First-principles data

With AMSET (on r2SCAN's bands), we obtain for Cs2MoS4 (cesium tetrathiomolybdate) [#62] (light: 405, lifetime: 1, gap: G0W0, bands: semilocal) an electron mobility (μe) of the cell's absorber of 3.1 cm² V⁻¹ s⁻¹ and a hole mobility in the cell of 1.4 cm² V⁻¹ s⁻¹.